We ran r²SCAN on marcasite cobalt disulphide and found that its net moment is 0.3 μB/atom. Experimentally, CoS2 (Pa-3) has a saturation moment per atom of 0.31 μB. We ran PBE on NiBeB$_2$ in Amm2 and found that its net moment is 0.0 μB/atom. We ran r²SCAN on Sr2BN2(N3) in C2/m and found that its net moment is 0.0 μB/atom. We ran r2SCAN+D4 on Hg(SCN)Cl in Pnma and found that its net moment is 0.0 μB/atom. When monoclinic tungsten(IV) oxide is calculated with r²SCAN, the net moment is 0.0 μB/atom. When RbAuBr$_3$ in C2/m is calculated with r²SCAN, the net moment is 0.0 μB/atom. When Ga$_3$MoO$_6$ in R$\bar{3}$ is calculated with r2SCAN+U, the net moment is 0.0 μB/atom. We ran PBE on KFeF4 in Pmm2 and found that its net moment is 0.3 μB/atom. We ran r2SCAN+U+rVV10 on YMn3O6 in C2/m and found that its net moment is 0.0 μB/atom. We ran PBE on IrVO4 in P-421m and found that its net moment is 0.0 μB/atom. When HgSi2F6 in P21/c is calculated with r2SCAN+D4, the net moment is 0.0 μB/atom. When bilayer nickelate La-326 is calculated with r²SCAN (remark: the magnetic order is undecided), the net moment is 0.0 μB/atom. When BaAu$_2$As$_4$ in Fddd is calculated with r²SCAN, the net moment is 0.0 μB/atom. We ran PBE on MnZn2 in Fd-3m and found that its net moment is 0.0 μB/atom. We ran PBE on K$_2$Cu$_3$InS$_4$ in C222 and found that its net moment is 0.0 μB/atom. We ran r²SCAN on BaCrCoP$_2$ in I$\bar{4}$m2 (remark: the magnetic order is undecided) and found that its net moment is 0.2 μB/atom. When B19 MgCd is calculated with r²SCAN, the net moment is 0.0 μB/atom. When Mg$_3$Cr$_2$N$_6$ in P1 is calculated with r²SCAN, the net moment is 0.0 μB/atom. When CuScTi$_2$S$_6$ in R$\bar{3}$ is calculated with r2SCAN+rVV10, the net moment is 0.0 μB/atom. We ran PBE on Rb2LaUSe4 in P2/m and found that its net moment is 0.4 μB/atom. We ran r2SCAN+rVV10 on PdTeS in P2$_1$2$_1$2$_1$ and found that its net moment is 0.0 μB/atom. We ran r2SCAN+rVV10 on LiIn$_5$Se$_4$S$_4$ in F$\bar{4}$3m and found that its net moment is 0.0 μB/atom. When chalcopyrite ZnSnP2 in I-42d is calculated with r²SCAN, the net moment is 0.0 μB/atom. When Yb$_3$As$_2$ in R$\bar{3}$ is calculated with PBE, the net moment is 0.0 μB/atom. We ran PBE on Cs$_2$PbI$_4$ in Fd$\bar{3}$m and found that its net moment is 0.0 μB/atom. We ran PBE on Sr$_2$RhH$_5$ in P4/nmm and found that its net moment is 0.0 μB/atom. When LaY$_3$O$_6$ in R3 is calculated with r²SCAN, the net moment is 0.0 μB/atom. We ran r²SCAN on Ba$_2$Cu(PO$_4$)$_2$ in C2/m and found that its net moment is 0.0 μB/atom. We ran r²SCAN on Fe$_7$Co$_9$ in Pm$\bar{3}$m and found that its net moment is 2.3 μB/atom. When Ca2ThBr6 in P3m1 is calculated with rev-vdW-DF2, the net moment is 0.0 μB/atom. We ran PBE on Al(OH)F2 in I4122 and found that its net moment is 0.0 μB/atom. When Fe23B3C3 in R3m is calculated with r²SCAN, the net moment is 2.0 μB/atom.